We ran RPBE on the tetragonal YTi4Co5 (001) surface (P4/mmm) and found that its adsorption energy of atomic oxygen at the GGA-RPBE level is -2.26 eV, its adsorption energy of atomic carbon at the GGA-RPBE level is 2.02 eV and its RPBE adsorption energy difference E_ads(C) − E_ads(O) is 4.273 eV. When the (0001) surface of hexagonal FeGe (P6/mmm) (slab: large) is calculated with RPBE, the adsorption energy of atomic oxygen at the GGA-RPBE level is 0.188 eV.